Calculated properties

| Compound | Symmetry | Method | Result |
|---|---|---|---|
| Ni2PtCu | I4/mmm | DFT-r2SCAN | nearest-neighbour Ni–Cu distance 2.57 Å; nearest-neighbour Ni–Pt distance 2.57 Å |
| Li3SrNbN3 | R-3 | DFT-r2SCAN | nearest-neighbour Nb–N distance 1.92 Å; nearest-neighbour Li–N distance 2.01 Å; nearest-neighbour Sr–N distance 2.70 Å |
| CaAg10Ga2 | Fmmm | DFT-r2SCAN | first-neighbor distance r(Ag–Ag) 2.67 Å; first-neighbor distance r(Ga–Ga) 2.67 Å; nearest-neighbour Ag–Ga distance 2.70 Å; nearest-neighbour Ca–Ag distance 3.32 Å |
| CsAgHgTe2 | C2/m | r2SCAN+rVV10 | nearest-neighbour Hg–Te distance 2.76 Å; nearest-neighbour Ag–Te distance 2.79 Å; nearest-neighbour Cs–Te distance 3.73 Å |
| orthorhombic F7Li3Mg2 | Cmc2_1, #36 | DFT-r2SCAN | nearest-neighbour Li–F distance 1.88 Å; nearest-neighbour Mg–F distance 1.95 Å |
| hexagonal H9Ir2K3 | P6_3/mmc, #194 | DFT-r2SCAN | nearest-neighbour Ir–H distance 1.61 Å; nearest-neighbour K–H distance 2.81 Å |
| tetragonal Ge2InRh5Y2 | P4/mbm, #127 | DFT-r2SCAN | nearest-neighbour Rh–Ge distance 2.46 Å; nearest-neighbour Y–Ge distance 2.79 Å; nearest-neighbour Rh–In distance 2.83 Å |
| triclinic F16H4MgSb2 | P-1, #2 | r2SCAN+rVV10 | nearest-neighbour H–F distance 0.95 Å; nearest-neighbour Sb–F distance 1.86 Å; nearest-neighbour Mg–F distance 1.97 Å |
| monoclinic Sb2Sc4SeTe | P2/m, #10 | DFT-r2SCAN | nearest-neighbour Sc–Sb distance 2.85 Å; nearest-neighbour Sc–Se distance 2.85 Å; nearest-neighbour Sc–Te distance 2.94 Å |
| CeRuSnH2 | P63/mmc | DFT-r2SCAN | nearest-neighbour Ru–H distance 1.72 Å; nearest-neighbour Sn–H distance 2.60 Å; nearest-neighbour Ce–H distance 2.65 Å |
| C16H15F3N2S | P-1 | r2SCAN+rVV10 | nearest-neighbour H–N distance 1.01 Å; nearest-neighbour C–H distance 1.08 Å; nearest-neighbour C–F distance 1.34 Å; nearest-neighbour C–N distance 1.34 Å; first-neighbor distance r(C–C) 1.39 Å; nearest-neighbour C–S distance 1.69 Å |
| trigonal Br9Cs3MgTl2 | P-3m1, #164 | r2SCAN+rVV10 | nearest-neighbour Mg–Br distance 2.66 Å; nearest-neighbour Tl–Br distance 2.83 Å; nearest-neighbour Cs–Br distance 3.90 Å |
| Rb2SbBrCl6 | P-1 | r2SCAN+rVV10 | nearest-neighbour Sb–Cl distance 2.40 Å; nearest-neighbour Rb–Cl distance 3.18 Å; nearest-neighbour Br–Cl distance 3.34 Å |
| orthorhombic AgRbTe4Y2 | Cmcm, #63 | r2SCAN+rVV10 | nearest-neighbour Ag–Te distance 2.75 Å; nearest-neighbour Y–Te distance 3.07 Å; nearest-neighbour Rb–Te distance 3.47 Å |
| orthorhombic CuGa5 | Cmmm, #65 | DFT-r2SCAN | nearest-neighbour Cu–Ga distance 2.43 Å; first-neighbor distance r(Ga–Ga) 2.68 Å |
| monoclinic Br2Cl8Os | C2/m, #12 | r2SCAN+rVV10 | nearest-neighbour Br–Cl distance 2.19 Å; nearest-neighbour Os–Cl distance 2.28 Å |